DFT results

reaction Rh(acac)(cod)* → Rh(cyclo[CH2CH2CHCHCH2CHCHCH])(acac)* + H* on Rh(111) precovered with 2.5 CH3 per nm², 1.57 nm² cell, acac: acetylacetonate, cod: 1,5-cyclooctadiene
functional: harmonic transition-state theory on r2SCAN+rVV10//rev-vdW-DF2
remark: the same calculation in rev-vdW-DF2 missed its lab check on clean surfaces' barriers; the layer rearranges into a higher form than its reference, and a lower one may exist; the search may have missed a lower arrangement of the layer; the slab's lower magnetic state isn't used; may be too fast, as any rise to the separated fragments isn't counted
log10 of the forward rate constant in s⁻¹ at 200 °C: 5.6
log10 of the forward rate constant in s⁻¹ at 300 °C: 6.8
log10 of the forward rate constant in s⁻¹ at 400 °C: 7.7

RuAl (Pm-3m), Ge on Ru's site
functional: DFT (r2SCAN)
remark: not checked against measurements
formation energy relative to the most stable Ge site in the extreme Ru-rich limit, where a native defect has zero formation energy: 2.24 eV
formation energy relative to the most stable Ge site in the extreme Al-rich limit, where a native defect has zero formation energy: 0.34 eV
defect formation energy relative to the lowest-energy Ge site, with chemical potentials halfway between their extremes: 1.29 eV

gas-phase dissociative electron attachment e⁻ + SbH2(SiMe3) → SbH(SiMe3) + H⁻
functional: CCSD(T)//ωB97X-D3(BJ)
remark: not checked against measurements
0 K thermochemical limit for the reaction: 2.05 eV

Si0.75Ge0.25(001) 2×1 surface with spectator H adatoms away from the reaction site, its in-plane lattice fixed to that of Si (−1.0% strain), reaction SiH2Cl2(g) → SiH2Cl* + Cl* (dissociative adsorption; SiH2Cl goes to the Ge atom and Cl to the Si atom) at the two atoms of one dimer (bare Si and bare Ge), surface supercell of 2.36 nm²
functional: RPBE//r2SCAN+rVV10
remark: not checked against measurements; one random arrangement of the alloy
energy of adsorption before reaction, with negative values for bound states: 0.14 eV
energy change on going from the separated reactants to the product: -1.28 eV

wurtzite GaN (P63mc), nearest-neighbor F_N–P_N pair, charge state 0
functional: DFT (r2SCAN)
remark: such values missed their lab check, which had only other elements
initial-state Ga 2p core-level binding energy shift relative to the pristine crystal for an atom 3.8 Å from the defect center: 0.08 eV
initial-state Ga 2p core-level binding energy shift relative to the pristine crystal for an atom 4.2 Å from the defect center: 0.10 eV

MgNi6Si6 (P6/mmm), cell and coordinates from the r²SCAN meta-GGA
functional: LAK + Boltzmann transport with a constant mean free path
remark: the same calculation in r2SCAN missed its lab check; so anisotropic that a polycrystal's value can lie far from the mean
1/(e·abs(mean R_H)) at 295 K: 2.24 ×10²² cm⁻³
Hall mobility μ_H at 295 K per nanometer of mean free path: 1.86 cm²/Vs

self-trapped holes (a peroxide at charge +2) in amorphous In-Ga-Zn oxide (In:Ga:Zn = 2:3:1), on atoms within a few Å of an O site at the top of the valence band, originally bonded to Ga at 1.89 Å, Zn at 2.12 Å, In at 2.24 Å, In at 2.33 Å, Fermi level at the conduction band minimum, against the perfect film
functional: DFT (r2SCAN)
remark: a learned potential made the glass; not checked against measurements, and a related check on crystals missed; one site in one model; the holes would rather be in the valence band
ΔE_f (charge +2): 3.64 eV

gaseous Ni(triaz)2, triaz: 1,3-diisopropyltriazenido
functional: PBE0-D3(BJ)
remark: a ground state's spin is unsure
permanent electric dipole moment: 0.14 D
HOMO eigenvalue: -5.78 eV
computed frontier orbital energy gap: 4.74 eV
ZPE correction to the electronic energy: 1077.4 kJ/mol
standard absolute molar entropy, 298 K: 671 J/(mol K)
harmonic frequency of the strongest IR band: 1408 cm⁻¹

Ir_5 on Si(111) terminated with 1 ML CH3, counted as one CH3 per top Si atom, lowest-energy non-flat-lying structure
functional: r2SCAN+rVV10
minimum intra-cluster Ir-Ir bond length: 2.35 Å
shortest interatomic distance to H in the surface: 1.81 Å
total Bader charge of the cluster: -0.07 e
cluster-projected net spin moment, Hirshfeld scheme: 4.7 Bohr magnetons
binding energy of the cluster to the surface, relative to the free cluster in the same frozen geometry (positive if bound): 1.70 eV

gas-phase reaction Sn(iPr)(NMe2)3 → SnH(iPr)(NMe2)2 + MeN=CH2
functional: CCSD(T)//PBE0-D3(BJ)
remark: not checked against measurements
single-step barrier height in enthalpy at 298 K: 237.8 kJ/mol

a free-standing (001) film of 6 cation layers cut from polar orthorhombic (Pca21) HfO2, polar axis c, with 4 H2O taken up on each face per 26 Å² cell, faces named by its polarization as cut
functional: r2SCAN+rVV10
remark: not checked against measurements; the film left that phase as it relaxed, and what it became depends on the search
mean bond length in cation plane 1 from the P+ surface: 2.115 Å
mean bond length in cation plane 2 from the P+ surface: 2.111 Å
mean bond length in cation plane 3 from the P+ surface: 2.109 Å
mean bond length in cation plane 4 from the P+ surface: 2.109 Å
mean bond length in cation plane 5 from the P+ surface: 2.111 Å
mean bond length in cation plane 6 from the P+ surface: 2.116 Å

AlHCl2/Cu(111)
functional: RPBE//rev-vdW-DF2
remark: the same calculation in rev-vdW-DF2 missed its lab check
ΔE_ads (negative for stable adsorption): -0.62 eV
ΔE_f (vs. Al(s), HCl(g), H2(g)): -2.25 eV